DFT results

Q: What does r2SCAN give for Na3MoF6 (No. 14)?
A: The K_0 is 49 GPa.

Task: estimate the r2SCAN+rVV10 result for ZrAs2O5 (No. 14).
Answer: V/N 13.7 Å3/atom

Q: What does r2SCAN give for Ag2AlSn3Ge3 (No. 51)?
A: The net spin moment is 0.00 μB/atom.

Q: What does r2SCAN+U give for Cr2VO5 (No. 9)?
A: The K_0 is 212 GPa.